## double perovskite OsYBa₂O₆, (110) face, 5.9 Å thick layer
r²SCAN results
remark: not the ground state
E_vac − E_VBM: 3.2 eV

## HgTl₂SiSe₄ (space group No. 121), neutral vacant Hg site (Vac_Hg), 32-atom simulation cell
HSE06 results
computed largest eigenvalue gap in the neighborhood of the Fermi level: 1.427 eV
computed energy gap between occupied and unoccupied states: 0.000 eV

## magnesium polonide (MgPo) (space group No. 216)
PBEsol results
cell volume per atom: 36 Å³ per atom

## Al₇Mn₈As (space group No. 65), middle dopant pair
r²SCAN results
closest separation of the As atom pair: 4.362 Å

## Ni₄Pd (space group No. 139), (100) face, 8.9 Å thick layer
PBEsol results
electron work function: 4.7 eV

## magnesium orthosilicate (Mg₂SiO₄) (space group No. 36), Pt substituting for Si (Pt_Si), 1 out of 10
r²SCAN results
computed largest eigenvalue gap in the neighborhood of the Fermi level: 2.817 eV
computed energy gap between occupied and unoccupied states: 2.817 eV
lab value: undoped Mg2SiO4 (forsterite, Pnma): band gap = 8.4 eV (single crystal)

## Zr₃HfN (space group No. 221), neutral vacant Hf site (Vac_Hf), vs. pure elements, 40 atoms/cell
HSE06 results
remark: doubtful: it includes the strain energy of another functional's geometry
E_form: 1.9 eV

## Ni₃Fe₂Mn (space group No. 123)
PBEsol+DMFT results
largest long-lived d-shell local moment in the paramagnetic state: 2.305 Bohr magnetons
max. instantaneous d moment: 2.861 Bohr magnetons

## Bi₂Pb₂S₅ (space group No. 164)
HSE12 results
computed minimum vertical band gap: 1.450 eV

## silver tetrachloroaurate (AgAuCl₄) (space group No. 15), two-dimensional structure, 1 monolayer
optB88-vdW results
E_vac − E_VBM: 7.0 eV

## KSr2InBr6 (space group R3), neutral K-on-Sr antisite (site 2 of 2), 30-atom cell
vdW-DF-cx results
computed largest eigenvalue gap in the neighborhood of the Fermi level: 2.993 eV
computed energy gap between occupied and unoccupied states: 0.119 eV

## CuSc₅S₈ (space group No. 216)
HSE06 results
ΔEf: -1.9 eV atom⁻¹

## Pt3Au (space group Pmmm), (110) surface, 9.1 Å film
r²SCAN+SOC results
surface energy: 1.5 J/m^2

## AlB2-type VB2 (space group P6/mmm), Na substituting for V, 1 in 8
rMS-RPBEl results
density of states N(E) averaged over approximately EF ± 0.4 eV: 0.333 states/eV per atom

## Y2CN2O2 (space group P-3m1), (11-20) surface, 7.4 Å film
r²SCAN+rVV10 results
computed bandgap energy: 3.5 eV

## Cd₃Mg₂S₂Te₃ (space group No. 119)
HSE06 results
cell volume per atom: 30 Å³ per atom

## AlCoVTi (space group No. 216), (110) face, 8.4 Å thick layer
r²SCAN+rVV10 results
remark: doubtful
electron work function: 4.4 eV

## In₂NiCa (space group No. 63)
HSE06 results
computed bandgap energy: 0.0 eV

## Ge₅Si (space group No. 12), (100) face, 11.9 Å layer with hydrogen surface passivation
HSEsol results
computed minimum vertical band gap: 1.500 eV

## AlPdMg₅ (space group No. 123)
PBEsol results
density of states N(E) averaged over approximately EF ± 0.4 eV: 0.364 states/eV per atom

## TiW₃Ta₂C₆ (space group No. 99), Ge substituting for C (Ge_C) (next to 4 Ta and 2 W), 1 out of 24
r²SCAN results
density of states N(E) averaged over approximately EF ± 0.4 eV: 0.362 states/eV per atom

## BeZn3Se4 (space group I-42m), (100) surface, 8.3 Å film
PBEsol results
computed minimum vertical band gap: 1.087 eV

## Al₅GaMn₄ (space group No. 12), (100) face, 11.8 Å thick layer
PBEsol+DMFT results
largest long-lived d-shell local moment in the paramagnetic state: 3.562 Bohr magnetons
max. instantaneous d moment: 3.686 Bohr magnetons

## Al₆Ti (space group No. 12)
PBEsol+DMFT results
largest long-lived d-shell local moment in the paramagnetic state: 0.358 Bohr magnetons
max. instantaneous d moment: 1.687 Bohr magnetons
QP mass enhancement: 1.157